Calculated properties

Al4 Ga3 Sr1 in P4/mmm; HSE12; DOS near E_F (about ±0.2 eV) 0.194 states/eV per atom
Ga1 Pt1 V1 in P-62m; LAK; DOS near E_F (about ±0.2 eV) 0.697 states/eV per atom; spin polarization near the Fermi level 66.08 %; largest atomic spin magnetic moment 1.748 μ_B
Ta4AlGe in I422; vdW-DF2; DOS near E_F (about ±0.2 eV) 0.655 states/eV per atom
Nb1 W1 in Cmmm; AM05; DOS near E_F (about ±0.2 eV) 0.666 states/eV per atom; Fermi velocity averaged over the Fermi surface 7.116 10⁵ m/s
C1 Cd1 Zr2 in P63/mmc, on the lattice of Zr2InC; mBEEF; DOS near E_F (about ±0.2 eV) 0.664 states/eV per atom
Mg2 Pd2 Sc1 in C2/m; DFT-PBEsol; DOS near E_F (about ±0.2 eV) 0.483 states/eV per atom
B2 Ni1 Ti2 in P4/mbm; optB86b-vdW; DOS near E_F (about ±0.2 eV) 0.696 states/eV per atom
Au1 Ru2 Y3 in P4/mmm; DFT-HSE06; DOS near E_F (about ±0.2 eV) 0.348 states/eV per atom
ordered ScAl0.5In0.5 in Fm-3m; DFT-HSE06; DOS near E_F (about ±0.2 eV) 0.386 states/eV per atom; Fermi velocity averaged over the Fermi surface 4.162 10⁵ m/s; Voigt–Reuss–Hill shear modulus 31.88 GPa; Young's modulus (Voigt–Reuss–Hill average) 83.96 GPa; c11 85.95 GPa; c12 71.68 GPa
B3 Ir2 in P63/mmc; DFT (LDA); DOS near E_F (about ±0.2 eV) 0.226 states/eV per atom
Ga1 Ge2 Sr1 Zn1 in I-4m2; DFT-r2SCAN; DOS near E_F (about ±0.2 eV) 0.251 states/eV per atom; Voigt–Reuss–Hill shear modulus 18.83 GPa; Young's modulus (Voigt–Reuss–Hill average) 51.02 GPa; c11 71.57 GPa; c12 61.70 GPa; c13 45.07 GPa
Al4 Ni1 Rh1 Ru2 in Pmm2, -3% uniaxial strain along [100], other dimensions held; r2SCAN+SOC (remark: doubtful: the average over energy may be far from the value at the Fermi level itself, and can even change the other way); DOS near E_F (about ±0.2 eV) 0.209 states/eV per atom
Pt2 Sr1 Y1 in Amm2, on the lattice of CaYPt2; DFT-r2SCAN; DOS near E_F (about ±0.2 eV) 0.443 states/eV per atom; Fermi velocity averaged over the Fermi surface 5.149 10⁵ m/s; direction-averaged ω_p 4.109 eV; ρ × λ (directional average) 18.16 10⁻¹⁶ Ω m²
W2Mo in Cmcm; HISS; DOS near E_F (about ±0.2 eV) 0.318 states/eV per atom
Cd1 Ni4 Sc1 in F-43m, on the lattice of ScNi4Zn; SCAN; DOS near E_F (about ±0.2 eV) 0.570 states/eV per atom
Au4Ag3 in I4/mmm; DFT-r2SCAN; DOS near E_F (about ±0.2 eV) 0.280 states/eV per atom
Ag1 Zr3 in Pm-3n, on the lattice of Zr3Zn; DFT-HSE06; DOS near E_F (about ±0.2 eV) 0.829 states/eV per atom
In1 S1 Tl1 in Cmcm; DFT-r2SCAN; DOS near E_F (about ±0.2 eV) 0.155 states/eV per atom
Cu2 O2 Pb1 Se2 Sr1 in P3m1; DFT-HSE06; DOS near E_F (about ±0.2 eV) 0.508 states/eV per atom
B1 Pt1 in P-3m1; MS0; DOS near E_F (about ±0.2 eV) 0.087 states/eV per atom
Ge3 Pb3 Si2 in Pmm2; DFT-r2SCAN; DOS near E_F (about ±0.2 eV) 0.128 states/eV per atom
In1 Pd3 in Pm-3m, +1.5% biaxial strain in the (111) plane; DFT-HSE06 (remark: doubtful: the k-mesh, or the interpolation on it, may be too coarse); DOS near E_F (about ±0.2 eV) 0.484 states/eV per atom
Co1 Sn2 in I4/mcm, +2.4% uniaxial strain along [100], other dimensions held; DFT-PBEsol; DOS near E_F (about ±0.2 eV) 0.494 states/eV per atom; energy relative to the unstrained structure 6.882 meV/atom; uniaxial normal stress (compression negative) 5.062 GPa
Au1 Cu1 Hf1 In1 in F-43m; r2SCAN+rVV10; DOS near E_F (about ±0.2 eV) 0.310 states/eV per atom; Fermi velocity averaged over the Fermi surface 7.660 10⁵ m/s
C2 Eu1 in I4/mmm; PBEsol+SOC; DOS near E_F (about ±0.2 eV) 1.998 states/eV per atom; largest atomic spin magnetic moment 6.332 μ_B; maximum absolute site-resolved orbital moment m_orb 0.541 μ_B
Al1 Au2 Zr1 in Fm-3m; AM05; DOS near E_F (about ±0.2 eV) 0.342 states/eV per atom; Fermi velocity averaged over the Fermi surface 7.044 10⁵ m/s
CaZr2Pd2 in I4/mmm; WC; DOS near E_F (about ±0.2 eV) 0.605 states/eV per atom
Mg2 Pd1 Pt1 Si4 Sr2 in C222, +2.25% biaxial strain in the (100) plane; DFT-HSE06; DOS near E_F (about ±0.2 eV) 0.257 states/eV per atom; energy relative to the unstrained structure 10.46 meV/atom; average of the two in-plane principal stresses (tension taken as positive) 3.709 GPa
2H-NbS2 in P63/mmc, -2.4% biaxial strain in the (0001) plane; LDA (VWN)+SOC; DOS near E_F (about ±0.2 eV) 0.832 states/eV per atom
Ga1 Ge1 Sr1 Zn2 in Imm2; optB86b-vdW; DOS near E_F (about ±0.2 eV) 0.218 states/eV per atom
Ca1 Hf1 Ir1 in P4/nmm; DFT-PBEsol; DOS near E_F (about ±0.2 eV) 1.044 states/eV per atom; Voigt–Reuss–Hill shear modulus 19.58 GPa; Young's modulus (Voigt–Reuss–Hill average) 54.05 GPa; c11 121.9 GPa; c12 72.27 GPa; c13 57.59 GPa
Al1 Sn1 V6 in Pm-3; AM05; DOS near E_F (about ±0.2 eV) 1.789 states/eV per atom